hybrid DFT (HSE06) predicts that Zn2HfSnO6 (space group R3) has a theoretical minimum direct band gap of 4.185 eV.